Calculated properties

compound	symmetry	system	functional	remark	result
NaNbO2	P63/mmc	-	r²SCAN+rVV10	-	ΔE$_f$ -2.54 eV per atom
cubic antiperovskite Ca3GeO	Pm-3m	temperature: 300, bands: hse06, doping: 20	Boltzmann transport with scattering in proportion to the density of states (r²SCAN's bands fitted to HSE06's, with spin-orbit coupling)	-	thermoelectric power for 10²⁰ electrons/cm³ at 300 K assuming a relaxation time inversely proportional to the density of states -14 μV K⁻¹; Seebeck coefficient at 300 K and a hole concentration of 10²⁰ cm⁻³ (scattering rate proportional to the DOS) 19 μV K⁻¹
InGa$_3$S$_4$	#11	-	r²SCAN+rVV10	-	ΔE$_f$ -0.74 eV per atom
YTa3S6	P6322	temperature: 900, bands: hse06, carriers: holes, doping: 19	r²SCAN's bands fitted to HSE06's (with spin-orbit coupling)	-	band gap used in the calculation (HSE06 with spin-orbit coupling) 0.88 eV
Sr$_5$La$_{19}$Bi$_3$S$_{29}$	#1	-	r2SCAN meta-GGA	-	atomic volume 25.4 Å3/atom
BSb$_3$N	#147	-	r²SCAN, from the optical spectrum	-	Drude plasma frequency 1.10 eV
CsKMgCl$_4$	#62	-	r2SCAN meta-GGA	-	volumetric mass density 2.09 g/cc; energy relative to the most stable decomposition products 51 meV per atom; atomisation energy per atom 3.42 eV per atom
Ag$_2$InBS$_4$	#82	-	HSE06 hybrid DFT	-	frequency of the highest optical mode at Γ calculated with the HSE06 hybrid functional, neglecting LO–TO splitting 626 cm⁻¹; band strength A of the most intense infrared absorption with the HSE06 hybrid functional 1193 km/mol per formula unit; ΣI_IR/V (all modes, HSE06) 16.09 km/mol per Å³; relative contribution of the most intense peak to the total infrared intensity at the HSE06 level 46 %; ν (strongest IR line, HSE06) 626 cm⁻¹
BaPr$_3$Cu$_4$	#166	-	r²SCAN+rVV10	4f moments left out	maximum atomic magnetic moment μ$_{max}$ 0.14 Bohr magnetons; saturation magnetization 0.00 T; modulus of the electron spin polarization P(E$_F$) 0.00 %; lowest energy among non-FM spin configurations, referenced to FM -30 meV per magnetic atom
NdAc3Be4O10	P1	-	HSE06 hybrid DFT	4f levels left out	calculated energy band gap 5.74 eV
Ca$_2$SnGeTe$_4$	#8	start: r²SCAN, carriers: holes	G0W0 from r²SCAN	-	G0W0 hole effective mass along the lightest direction 0.12 m_0; hole mass m$_h$ at the G_0W_0 level (max. over directions) 0.18 m_0; assured G0W0 hole DOS effective mass 0.13 m_0; G0W0 Fermi surface complexity factor for holes 0.9; assured G₀W₀ valence-band complexity factor 0.9
nitryl fluoride (NO$_2$F)	#9	-	r²SCAN+rVV10	-	atomic volume 12.6 Å3/atom
Rb$_2$TaSbO$_6$	#225	-	a fit to the RPA's screening (on r²SCAN's bands)	-	inverse range of the dielectric screening 1.44 Å⁻¹
Mn$_2$GaGe$_2$N$_5$	#21	-	HSE06 hybrid DFT	-	calculated energy band gap 2.38 eV
Ag$_2$ZnO$_2$	#92	-	r2SCAN meta-GGA	-	bulk modulus B 106 GPa
Bi$_2$HfO$_4$S	#123	-	r²SCAN+rVV10, without spin-orbit coupling, over all directions	-	electron effective mass 0.22 m_0
CaRe$_4$B$_4$	#86	gap: HSE06	Meep, on PBEsol	-	mask's best-focus shift between two pitches 6.0 nm; dense-line contrast of the mask 95.4 %
MgCdP4	F222	-	r2SCAN meta-GGA	-	volumetric mass density 3.28 g/cc; energy relative to the most stable decomposition products 42 meV per atom; atomisation energy per atom 3.05 eV per atom
SrAg$_4$Au	#187	-	r2SCAN meta-GGA	-	net transport spin polarization along the majority-spin direction 0.00 %; lowest Drude plasma frequency in any crystal direction 5.31 eV; intraband plasma frequency maximised over crystal directions 7.77 eV; ρ × λ 12.7 10⁻¹⁶ Ω m²; minimum ρλ over the transport axes 9.0 10⁻¹⁶ Ω m²; highest ρλ among the transport axes 16.0 10⁻¹⁶ Ω m²
ScMg$_9$N$_2$	#160	-	GGA-PBEsol	-	modulus of elasticity in shear 32 GPa; elastic modulus 81 GPa
Nb$_7$V$_2$O$_{10}$	#123	-	r²SCAN+U	-	modulus of elasticity in shear 121 GPa; elastic modulus 310 GPa
half-Heusler zirconium nickel tin	#216	-	r²SCAN+rVV10	-	bulk modulus B 136 GPa
PrLuTeO$_6$	#79	-	r²SCAN0	-	atomic volume 17.2 Å3/atom
MnNi$_2$Ge$_3$(010) surface	#62	-	r2SCAN meta-GGA	-	specific surface energy 1.52 J m-2
YInAl(11$\bar{2}$1) surface	#194	-	r2SCAN meta-GGA	-	specific surface energy 1.08 J m-2
Al$_4$GeSiTe$_2$	#82	-	HSE06 hybrid DFT	-	calculated energy band gap 1.57 eV
(OF$_2$)(PF$_5$)	#6	-	PBE0	-	calculated energy band gap 7.38 eV
Pb5SnTe6	P-3m1	-	vdW-DF-cx	-	bulk modulus B 44 GPa
Zr$_2$TiO$_6$	#14	-	r2SCAN meta-GGA	-	modulus of elasticity in shear 72 GPa; elastic modulus 191 GPa
CuAuInAlTe$_4$	#82	temperature: 300	r2SCAN meta-GGA	-	largest eigenvalue of κ$_{lat}$ (r2SCAN, phonon BTE, T = 300 K) 0.72 W/(m·K); average LTC at 300 K excluding isotope scattering, from r2SCAN Boltzmann transport calculations 0.65 W/(m·K); relative weight of four-phonon processes in the scattering of heat-conducting phonons at 300 K (r2SCAN Boltzmann transport) 31.5 %; thermal-conductivity-weighted median phonon mean free path at 300 K from r2SCAN BTE calculations 8.3 nm; aa component of the lattice thermal conductivity tensor at 300 K (BTE with r2SCAN force constants) 0.72 W/(m·K); κ$_L$ along b at 300 K (r2SCAN, phonon BTE) 0.72 W/(m·K)
YbNiSi$_2$(110) surface	#63	NM calculation	r2SCAN meta-GGA	-	specific surface energy 1.46 J m-2
Hf$_3$CoIr$_2$Bi$_3$	#44	-	r2SCAN meta-GGA	-	magnetic moment per atom 0.00 μB/atom